DFT results

| formula | space group | system | method | near-Fermi-level density of states (DOS, window half-width ≈ 0.2 eV) [states/eV per atom] |
|---|---|---|---|---|
| Au4Hf | I4/mmm, #139 | at the lattice parameters of NbAu4 | rMS-RPBEl | 0.545 |